## single F-for-O substitution in a low-density model of amorphous InGaZnO4 at 5.24 g/cm³, at an O site with original Zn–O bonds of 1.99 and 2.00 Å and In–O bonds of 2.05 and 2.16 Å
HISS results
remark: a learned potential made the glass; not checked against measurements; one site in one model; includes a lasting rearrangement of the glass
Fermi level, counted upwards from the conduction band minimum, at which the ion takes two electrons and parts into a neutral O vacancy and a distant ion (charge +1): 0.14 eV

## F_O in amorphous In-Ga oxide (In:Ga = 2:1), O site originally coordinated by four In atoms at 2.08, 2.14, 2.15 and 2.40 Å
HISS results
remark: a learned potential made the glass; not checked against measurements; one site in one model
Fermi level, counted upwards from the conduction band minimum, at which the ion takes two electrons and parts into a neutral O vacancy and a distant ion (charge +1): 0.72 eV

## F_O in amorphous In-Ga-Zn-O (In:Ga:Zn = 2:1:1), at an O site with original bond lengths of 1.83 and 1.84 Å (Ga–O) and 2.03 Å (Zn–O)
DFT-HSE06 results
remark: a learned potential made the glass; not checked against measurements; one site in one model
Fermi level, counted upwards from the conduction band minimum, at which the ion takes two electrons and parts into a neutral O vacancy and a distant ion (charge +1): 0.56 eV

## F_O in amorphous In-Zn oxide (In:Zn = 1:2), in place of an O atom that had three Zn nearest neighbors at 1.86, 1.90 and 1.90 Å
HISS results
remark: a learned potential made the glass; not checked against measurements; one site in one model
Fermi level, counted upwards from the conduction band minimum, at which the ion takes two electrons and parts into a neutral O vacancy and a distant ion (charge +1): 0.21 eV

## F_O in amorphous In-Ga-Zn-O (In:Ga:Zn = 1:3:2), in place of an O atom that had three Ga nearest neighbors at 1.87, 1.87 and 1.88 Å
DD-PBE0 results
remark: a learned potential made the glass; not checked against measurements; one site in one model
Fermi level, counted upwards from the conduction band minimum, at which the ion takes two electrons and parts into a neutral O vacancy and a distant ion (charge +1): -0.03 eV

## F_O in amorphous In-Ga-Zn-O (In:Ga:Zn = 1:4:1), at an O site with original bond lengths of 1.87 and 2.10 Å (Ga–O) and 2.18 Å (In–O)
HSE06 (relaxed in HSE06) results
remark: a learned potential made the glass; not checked against measurements; one site in one model
Fermi level, counted upwards from the conduction band minimum, at which the ion takes two electrons and parts into a neutral O vacancy and a distant ion (charge +1): 0.93 eV

## F_O in amorphous In-Ga oxide (In:Ga = 1:2), avg. over sites
HISS results
remark: a learned potential made the glass; not checked against measurements
Fermi level, counted upwards from the conduction band minimum, at which the ion takes two electrons and parts into a neutral O vacancy and a distant ion (charge +1): 0.13 eV

## F_O in amorphous In-Ga-Zn-O (In:Ga:Zn = 1:1:2), original local environment of the O site: 2 Zn at 1.98 and 2.13 Å, 2 In at 2.11 and 2.21 Å
DD-PBE0 results
remark: a learned potential made the glass; not checked against measurements; one site in one model
Fermi level, counted upwards from the conduction band minimum, at which the ion takes two electrons and parts into a neutral O vacancy and a distant ion (charge +1): 0.25 eV

## F_O in amorphous Ga-Zn oxide (Ga:Zn = 5:1), in place of an O atom that had three Ga nearest neighbors at 1.81, 1.87 and 1.96 Å
DD-PBE0 results
remark: a learned potential made the glass; not checked against measurements; one site in one model
Fermi level, counted upwards from the conduction band minimum, at which the ion takes two electrons and parts into a neutral O vacancy and a distant ion (charge +1): -0.63 eV

## F_O in amorphous Ga-Zn oxide (Ga:Zn = 2:1), in place of an O atom that had three Ga nearest neighbors at 1.85, 1.90 and 1.90 Å
DFT-r2SCAN results
remark: a learned potential made the glass; not checked against measurements; one site in one model
Fermi level, counted upwards from the conduction band minimum, at which the ion takes two electrons and parts into a neutral O vacancy and a distant ion (charge +1): 0.13 eV

## F_O in amorphous In-Ga-Zn-O (In:Ga:Zn = 10:1:1), O site originally coordinated by four In atoms at 2.15, 2.15, 2.21 and 2.21 Å
DD-PBE0 results
remark: a learned potential made the glass; not checked against measurements; one site in one model
Fermi level, counted upwards from the conduction band minimum, at which the ion takes two electrons and parts into a neutral O vacancy and a distant ion (charge +1): 0.50 eV

## Cl on O's site in amorphous In-Ga-Zn oxide (In:Ga:Zn = 4:1:1), at an O site originally bonded to Zn at 1.96 Å, In at 2.09 Å, In at 2.14 Å, In at 2.20 Å
DFT-r2SCAN results
remark: a learned potential made the glass; not checked against measurements; one site in one model; includes a lasting rearrangement of the glass
Fermi level, counted upwards from the conduction band minimum, at which the ion takes two electrons and parts into a neutral O vacancy and a distant ion (charge +1): 0.89 eV